Computed values

| Compound | Symmetry | Case | Method | Remark | Result |
|---|---|---|---|---|---|
| SrCaZnAs2 | Cmc21, #36 | - | r²SCAN + spin-orbit coupling | The undoped crystal's own electrons and holes change the coefficient by 10 μV/K or more up to 10¹⁸ per cm³ at 900 K, and the second set's often at heavier doping and lower temperature too. Those values hang on the gap, and on giving electrons and holes the same relaxation time. r2SCAN usually makes a gap too narrow. HSE06 gives these bands a gap of 1.24 eV | S (undoped, 600 K) -218 μV K⁻¹; S (undoped, 900 K) -174 μV K⁻¹ |
| YRhSi | Pnma | - | DFT-r2SCAN | - | square root of the per-axis mean-square displacement (MSD) of Y at 0 K 0.038 angstrom; square root of the per-axis mean-square displacement (MSD) of Rh at 0 K 0.036 angstrom; square root of the per-axis mean-square displacement (MSD) of Si at 0 K 0.049 angstrom |
| MgGe(BO3)2 | R-3, #148 | for T = 300 K | DFT-r2SCAN | - | phonon thermal conductivity 19 W/(m·K); κ_lat without phonon-isotope scattering 20 W/(m·K); lattice thermal conductivity of a polycrystal with 100 nm grains 12 W/(m·K); phonon thermal diffusivity Dph 6.8 mm²/s; heat capacity at constant volume (Cv) 2.82 MJ/(m³ K); heat-capacity-weighted phonon–phonon linewidth in per cent of frequency 0.74 |
| tetragonal Ruddlesden-Popper Sr3Hf2O7 | - | - | DFT-r2SCAN | - | ωLO,max 752 cm^-1 |
| Ba5(BO3)3Cl | C2221, #20 | - | DFT-r2SCAN | - | αe 3.55; stabilisation energy of the electron polaron 158 meV; electron polaron effective mass 1.5 m0; hole polaron coupling constant (Froehlich alpha) 7.68; ⟨ħω_LO⟩ 42 meV |
| LaPS | Pnma, #62 | - | DFT-r2SCAN | - | rms displacement u_rms of La along [100] at T = 298 K 0.087 angstrom; b-axis RMS displacement of La at 298 K 0.067 angstrom; r.m.s. amplitude of thermal vibration of La along the c-axis at T = 298 K 0.071 angstrom; rms displacement u_rms of P along [100] at T = 298 K 0.088 angstrom; b-axis RMS displacement of P at 298 K 0.090 angstrom; r.m.s. amplitude of thermal vibration of P along the c-axis at T = 298 K 0.097 angstrom |
| IrNb3(PO4)6 | R3, #146 | - | DFT-r2SCAN | signs depend on the cell's orientation | piezoelectric coefficient d11 0.1 pC/N; piezoelectric coefficient d14 1.1 pC/N; piezoelectric coefficient d15 1.9 pC/N; piezoelectric coefficient d22 0.9 pC/N; piezoelectric coefficient d31 1.6 pC/N; piezoelectric coefficient d33 -1.8 pC/N |
| RuGa2 | Fddd, #70 | conduction electrons | r²SCAN + spin-orbit coupling | The undoped crystal's own electrons and holes change the coefficient by 10 μV/K or more up to 10¹⁸ per cm³ at 300 K, up to 10²⁰ at 600 K and up to 10²⁰ at 900 K, and the second set's often at heavier doping and lower temperature too. Those values, of which some even have their sign reversed, hang on the gap, and on giving electrons and holes the same relaxation time. HSE06 gives these bands a gap of 0.59 eV | 600 K Seebeck coefficient when doped to 1e+18 carriers per cubic centimeter 162 μV K⁻¹; 600 K Seebeck coefficient when doped to 1e+19 carriers per cubic centimeter -68 μV K⁻¹; 600 K Seebeck coefficient when doped to 1e+20 carriers per cubic centimeter -346 μV K⁻¹; 600 K Seebeck coefficient when doped to 1e+21 carriers per cubic centimeter -174 μV K⁻¹ |
| orthorhombic LaInO3 | Pnma, #62 | holes | r²SCAN + spin-orbit coupling | - | 900 K Seebeck coefficient when doped to 1e+18 carriers per cubic centimeter 821 μV K⁻¹; 900 K Seebeck coefficient when doped to 1e+19 carriers per cubic centimeter 623 μV K⁻¹; 900 K Seebeck coefficient when doped to 1e+20 carriers per cubic centimeter 425 μV K⁻¹; 900 K Seebeck coefficient when doped to 1e+21 carriers per cubic centimeter 235 μV K⁻¹ |
| TiSnO4 | I41md, #109 | - | DFT-r2SCAN | signs depend on the cell's orientation | ionic part of the EO coefficient r51 -4.56 pm/V; ionic part of the EO coefficient r13 1.66 pm/V; ionic part of the EO coefficient r33 -1.02 pm/V |
| double perovskite Y2CoMnO6 | - | for T = 300 K | r²SCAN+U | - | 100 × F_cubic/F_harmonic at classical thermal displacements 14; Γ_4ph as a percentage of Γ_total for heat-carrying phonons 5; coherences' conductivity κC as a percentage of total lattice thermal conductivity 7 |
| SmF3 | Pnma | electrons | r²SCAN + spin-orbit coupling | - | 300 K Seebeck coefficient when doped to 1e+18 carriers per cubic centimeter -705 μV K⁻¹; 300 K Seebeck coefficient when doped to 1e+19 carriers per cubic centimeter -507 μV K⁻¹; 300 K Seebeck coefficient when doped to 1e+20 carriers per cubic centimeter -310 μV K⁻¹; 300 K Seebeck coefficient when doped to 1e+21 carriers per cubic centimeter -125 μV K⁻¹ |
| Ca2Ga2Se2S3 | P-3m1, #164 | conduction electrons | r²SCAN + spin-orbit coupling | - | 600 K Seebeck coefficient when doped to 1e+18 carriers per cubic centimeter -396 μV K⁻¹; 600 K Seebeck coefficient when doped to 1e+19 carriers per cubic centimeter -207 μV K⁻¹; 600 K Seebeck coefficient when doped to 1e+20 carriers per cubic centimeter -55 μV K⁻¹ |
| CsNiI3 | P63/mmc | - | r²SCAN+U+rVV10 | - | vib. free energy (50 K) 13 meV per atom; vib. free energy (100 K) 2 meV per atom; vib. free energy (200 K) -34 meV per atom; vib. free energy (298 K) -82 meV per atom; vib. free energy (600 K) -275 meV per atom; vib. free energy (1000 K) -590 meV per atom |
| Zr4InSnC2 | P-6m2 | - | PBEsol + spin-orbit coupling | - | unscreened plasma frequency 3.7 eV; root-mean-square Fermi velocity 0.54 ×10⁶ m/s; logarithmic average phonon frequency ω_log 20 meV; ħω̄_2 31 meV; λ⟨(ħω)²⟩ 230 meV²; phonon energy at which the cumulative electron-phonon coupling λ(ω) reaches half its total 21 meV |
| LiNb3O8 | Cmcm, #63 | holes | HSE06 + spin-orbit coupling | The holes are so heavy that they may hop rather than move in bands, which the calculation assumes | 900 K Seebeck coefficient when doped to 1e+18 carriers per cubic centimeter 819 μV K⁻¹; 900 K Seebeck coefficient when doped to 1e+19 carriers per cubic centimeter 620 μV K⁻¹; 900 K Seebeck coefficient when doped to 1e+20 carriers per cubic centimeter 422 μV K⁻¹; 900 K Seebeck coefficient when doped to 1e+21 carriers per cubic centimeter 223 μV K⁻¹ |